DFT results

tetragonal ZrVAu [P4/nmm, tetragonal], P = 2.5 GPa
functional: SevenNet-0 (machine-learned potential)
volume: 18.0 Å³/atom

hexagonal Al2Ge [P6_3/mmc, hexagonal]
functional: r2SCAN+D3(BJ)
density: 3.205 g/cm³
mean distance to the nearest neighbour: 2.549 Å
lattice constant a: 3.930 Å
lattice constant c: 9.807 Å
mean distance from the Ge site to its 6 nearest neighbours: 2.549 Å

monoclinic Pd2InF8 [C2/m, monoclinic], under uniaxial strain of +1% in the [010] direction
functional: rMS-RPBEl
density of states within about 0.4 eV of the Fermi level: 0.218 states/eV per atom

wurtzite-stannite MgCu2SiS4, under biaxial strain of -3.6% in the (010) plane, other dimensions fixed
functional: sX-LDA
computed band gap: 3.15 eV
lab value: unstrained MgCu2SiS4 (orthorhombic, Pmn21): band gap = 3.2 eV

BBr3 [P63/m], at 3 GPa
functional: TASK
computed band gap: 4.59 eV

orthorhombic AgSbS [Pnma, orthorhombic]
functional: r2SCAN
energy of formation: -0.14 eV/atom

cubic Sc3ZnN [Pm-3m, cubic]
functional: PET-OMAD-S (machine-learned potential)
bulk modulus: 113 GPa

monoclinic Ca6S5 [C2/m, monoclinic]
functional: r2SCAN
volume: 25.0 Å³/atom